{"formula": "LaPt2Zn2", "sg": "I4/mmm", "xc": "r2SCAN", "Fermi-surface rms of the electron group velocity [×10⁶ m/s]": 0.70, "logarithmic average phonon frequency ω_log [meV]": 6.7, "root-mean-square phonon energy ħω_2 weighted by electron–phonon coupling [meV]": 10, "electron-phonon coupling constant λ times mean square phonon energy [meV²]": 51, "phonon energy at 50% of the integrated e-ph coupling strength λ [meV]": 6.7, "phonon cutoff energy [meV]": 24}
{"formula": "Hf2SnC MAX phase", "xc": "r2SCAN", "Fermi-surface rms of the electron group velocity [×10⁶ m/s]": 0.69, "logarithmic average phonon frequency ω_log [meV]": 18, "root-mean-square phonon energy ħω_2 weighted by electron–phonon coupling [meV]": 29, "electron-phonon coupling constant λ times mean square phonon energy [meV²]": 340, "phonon energy at 50% of the integrated e-ph coupling strength λ [meV]": 16, "phonon cutoff energy [meV]": 75}
{"formula": "tetragonal Hf3Ge2", "sg": "P4/mbm", "xc": "r2SCAN", "Fermi-surface rms of the electron group velocity [×10⁶ m/s]": 0.36, "logarithmic average phonon frequency ω_log [meV]": 14, "root-mean-square phonon energy ħω_2 weighted by electron–phonon coupling [meV]": 17, "electron-phonon coupling constant λ times mean square phonon energy [meV²]": 140, "phonon energy at 50% of the integrated e-ph coupling strength λ [meV]": 14, "phonon cutoff energy [meV]": 30}
{"formula": "Heusler ScNi2Sn", "sg": "Fm-3m", "xc": "PBEsol+SOC", "Fermi-surface rms of the electron group velocity [×10⁶ m/s]": 0.37, "logarithmic average phonon frequency ω_log [meV]": 12, "root-mean-square phonon energy ħω_2 weighted by electron–phonon coupling [meV]": 14, "electron-phonon coupling constant λ times mean square phonon energy [meV²]": 96, "phonon energy at 50% of the integrated e-ph coupling strength λ [meV]": 11, "phonon cutoff energy [meV]": 32}